First-principles data

MgBeSe2 (I-42d), (110) surface, 10.0 Å film / r2SCAN+D3(BJ) (remark: doubtful: it includes the strain energy of another functional's geometry) / surface energy γ 0.66 J m⁻²